Simulation summary

Formula  Space group  Case  Theory  Remark  Lowest optical phonon at the zone centre (negative if imaginary) [cm⁻¹]
cubic MgCu4Al  F-43m, cubic  in the MgCu4In lattice  r2SCAN meta-GGA  -  77.65
orthorhombic ordered HgS0.75Se0.25  Pmn21, orthorhombic  -  Stillinger-Weber (force field)  -  50.74
rhombohedral Ga4BAs5  R3m, rhombohedral  +1% [11-20] uniaxial strain  r2SCAN meta-GGA  -  48.85
trigonal ZrAs2O6F2  P-3m1, trigonal  -  HSE06+D3  -  -28.63
orthorhombic BaHgZn2Ga  Imm2, orthorhombic  at p = 2 GPa  r2SCAN meta-GGA  -  48.58
trigonal RbK3Na2As2  P3m1, trigonal  -2% [11-20] uniaxial strain  HSE06 hybrid DFT  -  49.62
orthorhombic TiFe2Co2Au  Imm2, orthorhombic  +1% (001) biaxial strain  r2SCAN meta-GGA  doubtful  112.3
rhombohedral Mg2HgZn2Te5  R3m, rhombohedral  -  PET-OMat-S (machine-learned potential)  -  20.02
AlTaO4  Cmmm  -  HISS  -  132.5
pyrochlore Sc2Si2O7  Fd-3m  -  GGA-PBEsol  doubtful: two programs disagree under PBEsol  -33.83
tetragonal ordered LaIn0.5Al0.5  P4/mmm, tetragonal  -  GGA-PBEsol  -  80.91
rhombohedral TiTaAgC  R3m, rhombohedral  -  PET-MAD-S 1.6 (machine-learned potential)  -  67.70
cubic Ba2CrSbO6  Fm-3m, cubic  +0.75% (111) biaxial strain  HSE06 hybrid DFT  -  126.6
Ti4NiCu  P4/mmm  -  HSE06 hybrid DFT  -  107.5
rutile SnO2  P42/mnm  -  PET-OMat-S (machine-learned potential)  -  -56.72
tetragonal Ti3Mn2Fe  P4/mmm, tetragonal  +1.5% (001) biaxial strain  GGA-PBEsol  -  105.8